Computed values

Σ41 (540)[001] symmetric tilt grain boundary in bcc W
functional: PBEsol+SOC + Landauer transport
remark: the same calculation in r2SCAN missed its lab check
RA product: 0.943 fΩ m²
mean electron reflectance: 41.8 %
Landauer conductance per unit cross-sectional area: 0.4431 ×10¹⁵ S/m²